Ca₂SbN₃ (C2/c) / HSE06 / maximum zone-centre vibrational frequency of the computational cell: 680.6 cm⁻¹